{"formula": "TiTa7", "sg": "P4/mmm", "case": "+1% uniaxial strain along [001]", "xc": "DFT-r2SCAN", "mean transverse strain [%]": -0.377}
{"formula": "TaSbRh6", "sg": "P4/mmm, No. 123", "case": "uniaxial strain ε = -2.4% along [110]", "xc": "DFT-r2SCAN", "mean transverse strain [%]": 0.647}
{"formula": "MgZnSiAl2", "sg": "I4mm, No. 107", "case": "uniaxial strain ε = +3% along [110]", "xc": "DFT-r2SCAN", "mean transverse strain [%]": -0.905}
{"formula": "YRu4Si6", "sg": "I-42m, No. 121", "case": "uniaxial strain ε = -1.5% along [110]", "xc": "DFT-r2SCAN", "mean transverse strain [%]": 0.444}
{"formula": "manganese diboride", "sg": "P6/mmm, No. 191", "case": "uniaxial strain ε = +1.2% along [0001]", "xc": "DFT-PBEsol", "mean transverse strain [%]": -0.226}
{"formula": "Hf4ScGaN2", "sg": "P-6m2, No. 187", "case": "uniaxial strain ε = +2% along [1-100]", "xc": "DFT-r2SCAN", "mean transverse strain [%]": -0.466}
{"formula": "β-GaSe", "sg": "P63/mmc", "case": "+0.5% uniaxial strain along [0001]", "xc": "HSE06+D3", "mean transverse strain [%]": 0.018}
{"formula": "CuCNS", "sg": "P63mc", "case": "-1.5% uniaxial strain along [11-20]", "xc": "DFT-HSE06", "mean transverse strain [%]": 0.485}
{"formula": "LaY3Ag2", "sg": "P4/mmm", "case": "+3.6% uniaxial strain along [110]", "xc": "DFT-r2SCAN", "mean transverse strain [%]": -1.090}
{"formula": "InMn2Rh3", "sg": "P4/mmm, No. 123", "case": "uniaxial strain ε = +0.8% along [001]", "xc": "DFT-PBEsol", "mean transverse strain [%]": -0.291}
{"formula": "Ce2HfO6", "sg": "P-3m1", "case": "-2% uniaxial strain along [0001]", "xc": "DFT-r2SCAN", "mean transverse strain [%]": 0.730}
{"formula": "USn", "sg": "R-3m", "case": "+1.6% uniaxial strain along [0001]", "xc": "DFT-PBEsol", "mean transverse strain [%]": -0.264}
{"formula": "WNi7", "sg": "P-6m2, No. 187", "case": "uniaxial strain ε = -3% along [1-100]", "xc": "DFT-r2SCAN", "mean transverse strain [%]": 1.013}
{"formula": "Nb2TiMo", "sg": "P4/mmm, No. 123", "case": "uniaxial strain ε = +1% along [001]", "xc": "DFT-r2SCAN", "mean transverse strain [%]": -0.295}
{"formula": "Pb2ZrO2Se2", "sg": "I4/mmm, No. 139", "case": "uniaxial strain ε = +2% along [110]", "xc": "DFT-HSE06", "mean transverse strain [%]": -0.454}
{"formula": "Ba6Bi3N2", "sg": "I4/mmm, No. 139", "case": "uniaxial strain ε = -2% along [110]", "xc": "DFT-r2SCAN", "mean transverse strain [%]": 0.511}
{"formula": "Cr8Ir", "sg": "I4/mmm, No. 139", "case": "uniaxial strain ε = +1.5% along [001]", "xc": "DFT-r2SCAN", "mean transverse strain [%]": -0.379}
{"formula": "Hf2Pt2S3Se5", "sg": "P3m1", "case": "-2% uniaxial strain along [1-100]", "xc": "HSE06+D3", "mean transverse strain [%]": 0.548}
{"formula": "Sn3Zr2SSe9", "sg": "P3m1, No. 156", "case": "uniaxial strain ε = +3% along [11-20]", "xc": "HSE06+D3", "mean transverse strain [%]": -0.713}
{"formula": "Hf2Ni2AlAs", "sg": "I-42d, No. 122", "case": "uniaxial strain ε = +2% along [001]", "xc": "DFT-HSE06", "mean transverse strain [%]": -0.498}
{"formula": "PtTi4Al5", "sg": "P4/m, No. 83", "case": "uniaxial strain ε = +2.4% along [001]", "xc": "DFT-r2SCAN", "mean transverse strain [%]": -0.968}
{"formula": "Ta7Mo", "sg": "R-3m, No. 166", "case": "uniaxial strain ε = +1.2% along [1-100]", "xc": "DFT-r2SCAN", "mean transverse strain [%]": -0.431}
{"formula": "Hf2WS2Se4", "sg": "P3m1, No. 156", "case": "uniaxial strain ε = +2.4% along [1-100]", "xc": "rev-vdW-DF2", "mean transverse strain [%]": -0.527}
{"formula": "Ta2WB6", "sg": "R-3m, No. 166", "case": "uniaxial strain ε = +2% along [11-20]", "xc": "DFT-r2SCAN", "mean transverse strain [%]": -0.588}
{"formula": "PuGa", "sg": "I4/mmm", "case": "+0.75% uniaxial strain along [110]", "xc": "DFT-PBEsol", "mean transverse strain [%]": -0.198}
{"formula": "Sn2S3Te", "sg": "P3m1, No. 156", "case": "uniaxial strain ε = -3% along [1-100]", "xc": "rev-vdW-DF2", "mean transverse strain [%]": 1.050}
{"formula": "Ni2In3", "sg": "P-3m1", "case": "+2.4% uniaxial strain along [0001]", "xc": "DFT-r2SCAN", "mean transverse strain [%]": -0.569}
{"formula": "La9Co2NiBi3", "sg": "P-3m1", "case": "-1.2% uniaxial strain along [1-100]", "xc": "DFT-r2SCAN", "mean transverse strain [%]": 0.418}
{"formula": "Al2SSe2", "sg": "I41md, No. 109", "case": "uniaxial strain ε = -2.4% along [110]", "xc": "DFT-HSE06", "mean transverse strain [%]": 1.012}
{"formula": "Fe6SnSi", "sg": "P4/mmm, No. 123", "case": "uniaxial strain ε = +2.4% along [110]", "xc": "DFT-PBEsol", "mean transverse strain [%]": -1.059}
{"formula": "NbCo2", "sg": "P63/mmc, No. 194", "case": "uniaxial strain ε = -1.5% along [0001]", "xc": "DFT-PBEsol", "mean transverse strain [%]": 0.458}
{"formula": "Co4Ru5", "sg": "I4/mmm, No. 139", "case": "uniaxial strain ε = +2% along [110]", "xc": "DFT-r2SCAN", "mean transverse strain [%]": -0.580}